α-cristobalite SiO2(101) with 2.4 OSiMe3 and 2.4 OH per nm², Cl atom (bonded to C of the surface; accepting an H bond from O) of reacted Cl2 (split into CH3Cl (with CH3 from the slab, with no bond to the surface) and Cl (on Si)), coverage 0.61 per nm² by PBEsol ΔSCF on r2SCAN+rVV10 geometries (remark: its lab check passed, but had no case like this; one of several forms of this termination; other products may be lower) => chlorine 2p3/2 ionisation energy referred to the adsorbate-free surface's vacuum level after calibration against a single measured line 205.13 eV
F₂ on clean W(110), coverage 0.88 per nm², reacted: split into 2 × F (on W), 1 F-F bond opened by r2SCAN+rVV10 (remark: this method missed its lab check) => reactive chemisorption energy, gas-phase reference (negative = exothermic) -8.39 eV
single Co adatom on 4H-SiC(0001), with one H on each top Si atom by transition-state theory on HSE06//r2SCAN+rVV10 (remark: the same calculation in r2SCAN+rVV10 missed its lab check on barriers; the prefactor is assumed, and may be tenfold off) => hop frequency per pathway in the easiest direction at 25 °C 51 s⁻¹, hop frequency per pathway in the easiest direction at 100 °C 11000 s⁻¹, hop frequency per pathway in the easiest direction at 250 °C 5.2e+06 s⁻¹, hop frequency per pathway in the easiest direction at 400 °C 1.7e+08 s⁻¹
AlH2(iPr-amd) adsorbed on Cu(111), iPr-amd: N,N'-diisopropylacetamidinate by optB88-vdW//rev-vdW-DF2 (remark: the same calculation in rev-vdW-DF2 missed its lab check; some starts fell apart, so it may be short-lived) => adsorbate binding energy (negative = attractive) -1.80 eV, formation energy (reference phases: Al(s), CH₄(g), NH₃(g), H₂(g)) 4.14 eV